Simulation summary

When orthorhombic La₂CoO₄ (double counting: following, kelvin: 600) is calculated with PBEsol+DMFT at 600 K, paramagnetic, the gap of the paramagnet by DMFT is 1.6 eV, the paramagnet's largest lasting local moment along one axis by DMFT is 2.8 μB and the largest instantaneous local moment along one axis by DMFT is 2.86 μB.

We ran HSE06 hybrid DFT on the thallium cadmium fluoride Tl₂CdF₄ [I4/mmm, #139] and found that its calculated least direct gap is 4.33 eV.

When Sc₃CNCl₂ [R3m, #160] is calculated with HSE06 hybrid DFT, the calculated least direct gap is 1.49 eV.

We ran r2SCAN meta-GGA on the manganese germanide Mn₂Ge [P4/nmm, #129] and found that its net magnetic moment is 0.00 μB per atom.

We ran r2SCAN meta-GGA on PtPb₄ intermetallic [P4/nbm, #125] and found that its density is 12.33 g/cm³, its energy above competing phases is -34 meV/atom, its cohesive energy is 3.56 eV/atom and its states at Fermi level is 0.47 per eV per atom.

When the lithium barium magnesium telluride Li₂BaMg₂Te₄ [C222, #21] is calculated with DFT (PBEsol), the net magnetic moment is 0.00 μB per atom.

We ran r2SCAN meta-GGA on Rh6IrB3 [Cmc21] and found that its formation energy is -0.24 eV per atom.

When the (1 0 1) surface of nickel rhodium phosphide NiRhP [P4/nmm, #129] (nonmagnetic calculation) is calculated with r2SCAN meta-GGA, the work function is 4.74 eV.

When CsNiWBr6 [F-43m] is calculated with HSE06 hybrid DFT, the calculated band gap is 0.57 eV.

When lanthanum titanium trioxide (LaTiO₃) [R3̄c, #167] is calculated with r2SCAN meta-GGA, the density is 6.31 g/cm³, the energy above competing phases is 11 meV/atom, the cohesive energy is 6.94 eV/atom and the states at Fermi level is 0.36 per eV per atom.

We ran r2SCAN+rVV10 on the lithium lutetium iodide LiLuI₄ [P2/c, #13] and found that its density is 5.35 g/cm³, its energy above competing phases is 35 meV/atom and its cohesive energy is 3.45 eV/atom.

We ran r2SCAN meta-GGA on Li₉Ir₅Ga₄ intermetallic [P3̄m1, #164] and found that its formation energy is -0.38 eV per atom.

When layered Li₂MnO₃ is calculated with DFT (PBE), the shear modulus is 76 GPa and the Young's modulus is 186 GPa.

When the sodium nickel selenide NaNiSe₂ [R3̄m, #166] is calculated with r2SCAN+rVV10, the formation energy is -0.66 eV per atom.

When Nb4N3H2 [P-3m1] is calculated with r2SCAN meta-GGA, the formation energy is -0.90 eV per atom.

We ran r2SCAN+rVV10 on CsAsSO₆ [Cmcm, #63] and found that its volume is 16.0 Å³ per atom.

When La2YC6 [C2/m] is calculated with r2SCAN meta-GGA, the volume is 16.0 Å³ per atom.

We ran r2SCAN meta-GGA on the calcium palladium oxide Ca₄PdO₆ [R3̄c, #167] and found that its volume is 12.6 Å³ per atom.

We ran a test of r2SCAN's magnetic order (no splitting calculated) on the silver fluoride Ag₃F₈ [P2₁/c, #14] and found that its mean altermagnetic splitting in HSE06 is 0.000 eV.

When Ba2SbBr [Fm-3m] is calculated with HSEsol, the calculated band gap is 1.56 eV.

We ran HSE06 hybrid DFT on Ca2BN2(N3) [C2/m] and found that its net magnetic moment is 0.00 μB per atom.

We ran DFT (PBE) on ScRe2O6 [P21/c] and found that its formation energy is -2.08 eV per atom.

When the potassium chromium uranium oxide KCrUO₆ [P2₁/c, #14] is calculated with r2SCAN+U, the density is 5.03 g/cm³ and the energy above competing phases is -36 meV/atom.

When the potassium sodium telluride KNaTe₂ [Pmma, #51] is calculated with r2SCAN+rVV10, the volume is 33.0 Å³ per atom.